{"formula": "CH2CHO on W(110)", "xc": "rev-vdW-DF2", "shortest interfacial C–W bond, adsorbate C to surface W [Å]": 2.30, "shortest interfacial H–W bond, adsorbate H to surface W [Å]": 2.16, "shortest interfacial O–W bond, adsorbate O to surface W [Å]": 2.13, "maximum C-H bond length within the adsorbate [Å]": 1.14, "internal C-C bond length of the adsorbate [Å]": 1.45, "carbon–oxygen bond length in the adsorbate [Å]": 1.41}